1. BaTi2HfO6 (P4/mmm, tetragonal): r2SCAN+rVV10 (remark: doubtful: it includes the strain energy of another functional's geometry) ΔEf -3.05 eV atom⁻¹
2. NbMoReWS8 (Pmm2, orthorhombic): r2SCAN+rVV10 (remark: doubtful: it includes the strain energy of another functional's geometry) ΔEf -0.95 eV atom⁻¹
3. Co2Ni3CuAl6 (Cm, monoclinic): r2SCAN+rVV10 (remark: doubtful: it includes the strain energy of another functional's geometry) ΔEf -0.54 eV atom⁻¹
4. SnMoS4 (P3m1, trigonal): LDA (remark: doubtful: it includes the strain energy of another functional's geometry) ΔEf -0.55 eV atom⁻¹
5. InS, sheet: LDA (remark: doubtful: it includes the strain energy of another functional's geometry) ΔEf -0.54 eV atom⁻¹
6. TiC (titanium(IV) carbide) (P3m1, trigonal): SevenNet-l3i5 (machine-learned potential) (remark: doubtful: it includes the strain energy of another functional's geometry) ΔEf 0.30 eV atom⁻¹ [measured: TiC (Fm-3m): formation enthalpy = -184.1 kJ/mol (298.15 K, oxygen bomb calorimetry)]
7. CdSnO3 (cadmium metastannate) (Pnma, orthorhombic): PBE (remark: doubtful: it includes the strain energy of another functional's geometry) ΔEf -1.28 eV atom⁻¹
8. MgGa5P4 (R3m, rhombohedral): PBE ΔEf -0.28 eV atom⁻¹
9. K5CuSe3 (P-62m): SevenNet-l3i5 (machine-learned potential) ΔEf -0.91 eV atom⁻¹
10. ordered Sn0.125Ge0.875 (P3m1, trigonal): r2SCAN (remark: doubtful: it includes the strain energy of another functional's geometry) ΔEf 0.04 eV atom⁻¹
11. Sn2GeSiO8 (P2, monoclinic): PBEsol ΔEf -1.95 eV atom⁻¹
12. Ba2ScNbO6 (P4/mmm, tetragonal): PBEsol ΔEf -3.22 eV atom⁻¹
13. SnGe2SiO8 (Pmmm, orthorhombic): r2SCAN+rVV10 (remark: doubtful: it includes the strain energy of another functional's geometry) ΔEf -2.14 eV atom⁻¹
14. CuMnP (P4/nmm): PBE ΔEf -0.26 eV atom⁻¹
15. ScAlO3 (scandium orthoaluminate) (R32, rhombohedral), R32 configuration, 88% heteroatomic pairs: PBE (remark: doubtful: it includes the strain energy of another functional's geometry) ΔEf -3.18 eV atom⁻¹
16. Cs2GeSe3 (C2/m, monoclinic): LDA ΔEf -0.90 eV atom⁻¹
17. SnGeSi (Cm): PET-OMAD-S (machine-learned potential) ΔEf 0.07 eV atom⁻¹
18. Ba2PbSnO6 (P4/mmm, tetragonal): rSCAN (remark: doubtful: it includes the strain energy of another functional's geometry) ΔEf -2.25 eV atom⁻¹
19. Eu3Co3Zn (Cmcm): PBE+U ΔEf 0.06 eV atom⁻¹
20. GaAlO3 (Pm-3m): LDA (remark: doubtful: it includes the strain energy of another functional's geometry) ΔEf -1.85 eV atom⁻¹
21. K2TiWO6 (P4/mmm): PBEsol ΔEf -2.44 eV atom⁻¹
22. SrCaPd4As4 (C2/m, monoclinic): PBE ΔEf -0.76 eV atom⁻¹
23. Nb2S5 (C2/m): r2SCAN (remark: doubtful: it includes the strain energy of another functional's geometry) ΔEf -0.81 eV atom⁻¹
24. InAuO (P4222): MACE-MPA-0 (machine-learned potential) ΔEf -0.32 eV atom⁻¹
25. Ru2SiO (P-6m2, hexagonal): r2SCAN+rVV10 (remark: doubtful: it includes the strain energy of another functional's geometry) ΔEf -0.27 eV atom⁻¹
26. ordered MgCl1.5Br0.5 (P3m1, trigonal): r2SCAN+D3(BJ) ΔEf -2.14 eV atom⁻¹
27. Pb2HfSnO6 (Pmm2, orthorhombic): PBE (remark: doubtful: it includes the strain energy of another functional's geometry) ΔEf -1.98 eV atom⁻¹
28. Sn2CTe6 (C222, orthorhombic): PBE ΔEf 0.43 eV atom⁻¹
29. Sc4C3N (Pm-3m): PBEsol ΔEf -0.65 eV atom⁻¹
30. Ag2InSn (P3m1, trigonal): SevenNet-0 (machine-learned potential) ΔEf 0.04 eV atom⁻¹
31. LaLuAl2O6 (R32, rhombohedral): PBE ΔEf -3.30 eV atom⁻¹
32. GaS (I4/mcm): LDA ΔEf -0.55 eV atom⁻¹ [measured: GaS (P63/mmc): formation enthalpy = -46.4 kcal/mol (298 K, combustion calorimetry)]